Calculated properties

Task: estimate the r²SCAN result for the 12 O atoms (those within 4 Å of the defect) at an O vacancy (charge +2; the missing O was bonded to 2 In and 2 Ga; nearest metals Ga at 2.3 Å, Ga at 2.3 Å, In at 2.4 Å, In at 2.4 Å and In at 3.6 Å) in In-Ga-O in the amorphous phase (In:Ga at. ratio 2:1) (remark: not checked against measurements; a learned potential made the glass; without the cell's charged background, about 0.2 eV higher per unit of positive charge).
Answer: average defect-induced change in the initial-state O 1s binding energy of the same atoms 0.32 eV

Task: estimate the r²SCAN result for a N substitutional on O next to H in an interstitial position in HfSiO4 (I41/amd, No. 141) (charge +2, atom: O with 1 N at 1.51 Å, 1 Si at 1.75 Å and 2 Hf at 2.42 to 2.43 Å, 1.5 Å from the defect).
Answer: ground-state Bader charge of O -1.02 e and Bader charge difference Δq of O (defective minus pristine crystal) 0.46 e

Q: What does ωB97X-D3(BJ) give for the vapor-phase ligand metathesis of SiF2(CH2CH3)2 with Zn(C2H5)2 giving SiF(CH2CH3)3 and Zn(C2H5)F?
A: The S(products) − S(reactants) at 298 K and 1 bar is -10.9 J/(mol K) and the ΔZPE of reaction is 1.8 kJ mol⁻¹.

Q: What does TASK on r2SCAN geometries give for Si3Ge (P-4m2) doped with boron to 1.9×10²⁰ cm⁻³ (0.521% of the silicon sites) (ordered alloy, neutral dopants repeated periodically, site with 4 Si neighbors, r2SCAN lattice constants of the undoped host, site symmetry -42m, SOC neglected) (remark: not checked against measurements; another form is close in energy, and other methods may prefer it)?
A: The Fermi energy below the valence band edge for jellium doping of the pure host to the same hole density is 0.138 eV.

Q: What does r2SCAN+rVV10 give for the etch step CF4(g) → CF3 (on 1 O) + F (on 1 Sn) (CF4 breaking its C-F bond) on bare (110)-oriented rutile SnO2 surface (lateral cell size: 1.29 nm²) (remark: sensitive to the slab's thickness)?
A: The highest occupied orbital energy of the initial slab on the absolute vacuum scale is -7.83 eV, the LUMO level of the slab before the etch step (E_vac = 0) is -6.43 eV and the dipole change Δμ per cell along the outward surface normal (TS minus starting surface) is 0.90 e Å.

Task: estimate the r²SCAN result for InGaZnO4 (R3m) with P on 11.1% of the Zn sites (1.4×10²¹ cm⁻³) (crystal with Ga and Zn in separate layers, periodic array of neutral dopants, at the undoped r2SCAN lattice, second-lowest competing form, site symmetry m) (remark: not checked against measurements).
Answer: energy relative to the preferred form with site symmetry m 0.93 eV, mean NN distance d_NN of P 1.984 Å, shortest P nearest-neighbor distance 1.595 Å, longest first-neighbour distance around the phosphorus atom 2.353 Å and displacement Δr of P relative to the host lattice site 0.25 Å

Q: What does r2SCAN molecular dynamics give for one impact of a neutral 25 eV Kr atom on bare m-HfO2(-111) surface (normal incidence, impact parameters 0.80 Å to O (1.2 Å deep) and 1.59 Å to Hf (1.2 Å deep), slab at 0 K, depth measured from the topmost host atom, positive inward) (remark: one trajectory, not a mean)?
A: The slab KE at t = 322.3 fs is 7.50 eV.

Q: What does RPBE on rescaled r2SCAN geometries give for a free-standing (001) nanofilm (thickness 0.57 nm) of TaP (I41md, No. 109) (non-symmetric slab, 4 layers of atoms, tantalum-terminated upper face decorated with ordered nitrogen adatoms (9 nm⁻²), at 300 K, current parallel to the more resistive <100> axis in the film plane) (remark: not checked against measurements)?
A: The G_ball/W is 4.98 G₀/nm, the ballistic conductance per unit cross-sectional area is 0.672 ×10¹⁵ S/m², the conductance per unit cross section relative to bulk in the ballistic limit is 13.3 and the conductivity relative to bulk at the same constant relaxation time is 8.00.

Q: What does ωB97M-V/SMD//B3LYP-D4 with no outer waters give for the complex formation equilibrium C6H6O + [TiO(H2O)5]²⁺ ⇌ [Ti(C6H5O)(OH)(H2O)4]²⁺ + H2O in aqueous medium (ligand, in any protonation state: phenolate) (remark: not checked against measurements, and ωB97M-V/SMD's mean absolute error on binding constants is 9.3 log units)?
A: The log K at 25 °C is -3.4 and the standard Gibbs free energy of reaction at 25 °C is 19.2 kJ mol⁻¹.

Task: estimate the DD-r2SCAN result for an O substitutional on As in cubic GaAs (total magnetization (μB): 0 for q = +1, 1 for q = 0) (remark: one charge is never the lowest (negative U); such values missed their lab check).
Answer: photon energy of vertical emission on electron capture at charge +1, if radiative 0.05 eV, vertical photoionization energy for electron emission from charge state 0 0.82 eV, vertical emission energy for radiative hole capture at charge state 0 0.53 eV and vertical optical transition energy for hole ionization at q = +1 1.30 eV

Task: estimate the RPBE//rev-vdW-DF2 result for the reaction AlH(CH3)2* → AlH(CH3)* + CH3* on Al-terminated γ-TiAl(110) precovered with 7.3 I per nm² (periodic surface cell of 1.37 square nanometres) (remark: the surface itself rearranges; an adsorbed state may be short-lived; the layer rearranges into a lower form than its reference; the layer has a lower arrangement that the search missed; the barrier may be too high, as the path starts above the reactants' lowest state; counts from the reactant's rearranged layer; the top may be too high, as its layer is in a higher form than the reactant's; the search may have missed a lower arrangement of the layer; may include a further rebuilding of the surface; no saddle was found on the path).
Answer: maximum energy along the proposed path relative to the separately adsorbed products 0.78 eV

Task: estimate the RPBE//r2SCAN+rVV10 result for the reaction O-GaMe2* + OH → O-GaMe(CH2)* + H2O (hydrogen abstraction by a radical; following O-H* + GaMe3 → O-GaMe2* + CH4; the grafted Ga is bonded to one O and one OH of the surface) on (101) face of α-cristobalite (SiO2) bearing 4.9 single silanols (≡Si–OH) per square nanometre (computational cell spanning 1.63 nm^2) (remark: not checked against measurements; a lower path may exist; depends by tenths of an eV on whether the radical is hydrogen-bonded; depends on whether the radical takes a hydrogen bond; the saddle may be that of another motion).
Answer: E(TS) − E(adsorbed reactants) 0.20 eV, barrier height measured from the separated reactants -0.09 eV and reverse activation energy relative to the adsorbed products 0.61 eV

Q: What does r2SCAN molecular dynamics give for the Te primary knock-on atom (PKA) in Sb2Te3 (tetradymite structure, PKA bonded to 6 Sb, 140-atom supercell at 0 K, r2SCAN+rVV10 lattice constants, recoil direction [0.66 -1 0.34 -0.02], 48° off the nearest bond direction, impact parameter 0.9 Å to the Te atom 4.2 Å ahead) (remark: not checked against measurements)?
A: The excess energy of the relaxed damaged cell over the undamaged cell following a recoil of 15.7 eV is 3.51 eV and the excess energy of the relaxed damaged cell over the undamaged cell following a recoil of 17.2 eV is 3.51 eV.

Q: What does rev-vdW-DF2 on r2SCAN+rVV10 geometries give for one V atom on a free-standing trigonal-prismatic (1H) WSe2 monolayer with two adjacent Se top-bottom pairs missing (remark: not checked against measurements; leaving the opening costs more)?
A: The barrier to cross the sheet from its landing position is 1.02 eV.

Q: What does r2SCAN+rVV10 give for Zn_3 on O-terminated TiN(111), O filling every site of the next N layer (putative global minimum, unreacted with the surface) (remark: this method missed its lab check; an idealized termination; the flat form isn't level)?
A: The E_b = [n E_adatom/slab − E_cluster/slab − (n − 1) E_slab]/n is 0.79 eV, the binding energy of one atom to the rest of the adsorbed cluster, relative to an isolated adatom (positive if bound) is 1.22 eV, the formation energy per atom with respect to bulk metal is 0.74 eV and the cohesive energy per atom of the adsorbed cluster, including its bonding to the surface, vs. free atoms (positive = bound) is 0.95 eV.

Q: What does RPBE on r2SCAN+rVV10 geometries give for lone Cr adatom on a suspended 1H-MoS2 sheet, one layer thick, strained 6% in biaxial tension, with two nearest S vacancies on opposite surfaces (remark: not checked against measurements; assumes that the spin changes freely; leaving the opening costs more)?
A: The barrier to cross the sheet from its landing position is 1.48 eV.

Task: estimate the r2SCAN+rVV10 result for the reaction S-S + H2O → S-OH + H-S of one molecule with one S-S bond in amorphous GeS2 network (at one 2.06 Å bond picked as typical, with the attacked S bonded to 1 S and 1 Ge, and the leaving S to 1 S and 1 Ge at an angle of 102° to the bond, with the molecule beside it, before it reacts) (remark: a learned potential made the glass).
Answer: net atomic charge on the attacked S (Bader) -0.32 e, leaving S Bader charge -0.31 e, AIM charge on the oxygen atom from the reactant molecule -1.25 e and Bader charge of the transferred hydrogen 0.62 e

Q: What does HSE06 ΔSCF on r2SCAN+rVV10 geometries give for a C atom (in a molecule with no bond to the surface; bonded to H, 2 C and Ru; one of 8 alike) of intact adsorbed Ru(EtCp)2 on amorphous InGaZnO4 with 6.9 OH per nm² (coverage 0.86 per nm²) (remark: not checked against measurements; one small patch, and a learned potential made the glass; the surface is metastable, as it has a lower form)?
A: The core-level C 1s binding-energy shift (relative to C bonded to H, 2 C and Ru in gaseous Ru(EtCp)2, a mean over 8 such atoms) is -0.52 eV.

Task: estimate the PBEsol + Landauer transport result for the Σ = 3 asymmetric tilt GB in B1 HfN with (110) and (114) boundary planes about [1-10] (remark: the same calculation in r2SCAN missed its lab check on pure metals' clean boundaries; may include another fault beside the boundary; a lower structure may exist).
Answer: specific resistance 1.64 fΩ m², average probability that an electron coming from the (110) grain is reflected 65.9 %, average probability that an electron coming from the (114) grain is reflected 64.4 % and G/A (Landauer) 0.3963 ×10¹⁵ S/m²

Q: What does r2SCAN with HSE06 band edges give for a K substitutional on In in InAl3P4 (P-43m, No. 215) (ordered phase of the alloy) (remark: a further charge may be stable)?
A: The q_min (lowest stable charge state) is -2 e.

Task: estimate the ωB97M-V//r2SCAN+rVV10 result for the reaction Ca(PMe3)* + 2 F* → Ca vacancy + CaF2(PMe3)(g) at a top Ca atom (originally bonded to 7 F) on CaF2(111) surface (in-plane supercell area: 1.52 nm2) (remark: not checked against measurements).
Answer: energy cost of releasing the etch product from the surface into the gas phase 6.40 eV

Task: estimate the harmonic transition-state theory on rev-vdW-DF2 result for the reaction AlH2(hfac)* → AlH2* + hfac* on Cu(111) (hfac: hexafluoroacetylacetonate) (remark: this method missed its lab check on barriers; a bond is so stretched that an adsorbate may be little more than its pieces; DFT didn't follow the whole path).
Answer: log10 of the rate constant of the forward reaction in s⁻¹ at 200 °C -5.2, log10 of the rate constant of the forward reaction in s⁻¹ at 300 °C -1.9 and log10 of the rate constant of the forward reaction in s⁻¹ at 400 °C 0.5

Q: What does ωB97M-V/SMD//B3LYP-D4 with 12 explicit outer waters give for aqueous [AsO2(HPO4)(OH)]²⁻ (tetrahedral, singlet, ligand bound by 1 phosphoryl O, protonated at phosphoryl O; ligand, in any protonation state: phosphate)?
A: The total IAO charge on the outer water molecules is -0.53 e.

Task: estimate the G0W0@ωB97X-D3(BJ)//ωB97X-D3(BJ) result for gaseous CuCl(C2Me2) (name: (2-butyne)chlorocopper) (remark: not checked against measurements).
Answer: binding energy of the occupied level numbered 1 from the HOMO, degenerate sets counted once 9.1 eV, binding energy of the occupied level numbered 2 from the HOMO, degenerate sets counted once 9.4 eV, binding energy of the occupied level numbered 3 from the HOMO, degenerate sets counted once 9.4 eV, binding energy of the occupied level numbered 4 from the HOMO, degenerate sets counted once 10.3 eV, binding energy of the occupied level numbered 5 from the HOMO, degenerate sets counted once 10.4 eV and binding energy of the occupied level numbered 6 from the HOMO, degenerate sets counted once 10.6 eV